First-principles data

Calculations on Ba2MgNi4Ge4 in Cmcm with GGA-PBE yield a maximum site-projected spin moment of 0.000 μ_B.
With rigid-ion Morse (force field), we obtain for ordered Mg0.5Zn0.5SnO3 in R3, No. 146 (under biaxial strain of +1% in the (11-20) plane) a V/N of 11 Å^3/atom.
Calculations on Ge2Ga2Te5 in P-3m1, No. 164 (at the lattice parameters of Ge2Sb2Te5) with rVV10 yield a nearest-neighbor distance averaged over all atoms of 2.935 Å and a ⟨d⟩ from the Ga site to its 6 NNs of 3.056 Å.
With PBE0, we obtain for ordered Sc0.75Al0.25N in Cmmm, No. 65 a computed lowest direct band-gap energy E_dir of 1.938 eV.
Calculations on L12 VIr3 with MACE-MPA-0 (machine-learned potential) yield a softest optical mode frequency at q = 0 (negative if unstable) of 112.1 cm^-1.
With DFT-LDA, we obtain for ordered Ga0.5Al0.5As0.5Sb0.5 in P3m1, No. 156 (under biaxial strain of +1.6% in the (0001) plane) a V/N of 26 Å^3/atom.
Calculations on MgCuO2 in Cm, No. 8 with vdW-DF-cx (remark: doubtful: it includes the strain energy of another functional's geometry) yield a formation enthalpy of -1.6 eV per atom.
With HSE06@PBE, we obtain for a 2D sheet of WAsBr (remark: doubtful) an electron affinity (EA) of 4.7 eV.